Computed values

1. Mg2Rh3In (Cmmm), neutral Mg-on-Rh antisite defect (next to 4 In and 4 Mg), vs. pure elements, 54 atoms/cell: DFT (PBEsol) (remark: doubtful) formation energy 0.30 eV
2. Cu6Zn5Al (Cmmm): SOGGA calculated band gap 0.00 eV
3. La4PdPt7Ag2Ga6 (I-42m): HSE06 hybrid DFT calculated band gap 0.00 eV
4. Co4P4TeSe3 (Pc): SOGGA volume 14.6 Å³/atom